Calculated properties

[r2SCAN+U fit to orders] tetragonal spinel CuFe2O4, transition: Curie: θCW (fit to energies of magnetic configurations) = -127 K